Calculated properties

Compound & Symmetry & Functional & Remark & Largest local moment [μB] & Magnetisation μ$_{0M}$ [T] & Magnetic energy difference ΔE = E$_{other}$ − E$_{FM}$ (lowest-energy other order) [meV per magnetic atom] \\
\hline
Ni$_3$VW$_2$O$_{12}$ & P2/c, No. 13 & DFT-r2SCAN & the magnetic order is undecided & 1.76 & 0.06 & -20 \\
LuWO$_4$ & P2/c, No. 13 & r²SCAN+U & - & 0.40 & 0.00 & -2 \\